First-principles data

* CoPt4Ni (P4/mmm), +2.25% uniaxial strain along [100], other dimensions held: EAM (force field) softest optical mode frequency at q = 0 (negative if unstable) 56.90 1/cm
* KAlF$_2$Cl$_2$ (P4/mmm): PBEsol softest optical mode frequency at q = 0 (negative if unstable) 104.7 1/cm